Simulation summary

compound	symmetry	theory	ΘD (elastic) [K]
C1 Ge3 Si3 Sn1	Pmm2	DFT (PBEsol)	433.8
La1 Li1 S1 Te1	P3m1	HISS	214.2
As3 B3 Ga1 P1	Cm	GFN1-xTB (tight binding)	539.3
Ir4 P4 Se3 Te1	R3	DFT (PBEsol)	427.9
Cu2 Li1 S4 Sb1	I-42m	HSE06 hybrid DFT	299.9
BaPbTe2	R-3m	DFT (PBEsol)	170.4
Ta2CSi	Pmn21	DFT (PBEsol)	407.3
La2 O6 Pb1 Sn1	R-3	DFT-LDA	314.7
C1 N3 V2 W2	Cmmm	DFT (PBEsol)	514.1
Bi1 Br6 Cs1 Na2	R3	DFT (PBEsol)	108.4
Nb1 Se4 Y1	C2/c	DFT (PBEsol)	251.3
Ir5Pt	Cmmm	DFT (PBEsol)	418.1
Ga5AlAs4Sb2	Pmm2	DFT (PBEsol)	305.6
Br2 Cl2 Cs2 Pt1	Pmm2	DFT (PBEsol)	117.7
CsRb3Pt2H4	Amm2	PET-MAD-S 1.6 (machine-learned potential)	155.0
Cd1 Cs1 Li1 O2	P3m1	DFT (PBEsol)	275.8
In2Al2AsSb3	Pmm2	PET-OMAD-S (machine-learned potential)	232.8
Cd2 Se1 Te2 Zn1	I-4m2	DFT (PBEsol)	186.5
Au1 F1 K2	R-3m	HSE06 hybrid DFT	150.8
B2 In1 P2 Sb1	P3m1	DFT (PBEsol)	392.0
As1 Ga3 P1 Sb1	Cm	PET-OMat-S (machine-learned potential)	314.5
In3 P2 Sb1	Cm	DFT (PBEsol)	247.3
Ca1 Hf1 Se3	P-1	DFT (PBEsol)	204.1
Cs2 S1 Sb2 Te3	P1	PET-MAD-S 1.6 (machine-learned potential)	90.36
Au1 Bi1 O2	C2/m	DFT (PBEsol)	167.6
Ag1 Ba2	I4/mmm	HSE06 hybrid DFT	132.6
As3 In5 O3	Pmm2	SevenNet-l3i5 (machine-learned potential)	182.7
NiP2	Pnnm	r2SCAN meta-GGA	621.6
Ga2 Ni1 V1	P4/mmm	DFT (PBEsol)	400.1
Ge2 O8 Sn1 Zn2	C2/m	MACE-MPA-0+D3(BJ) (machine-learned potential)	374.0
Ga1 In1 La2	P4/mmm	DFT (PBEsol)	207.4
MgCdGe2P4	I-4	r2SCAN meta-GGA	371.1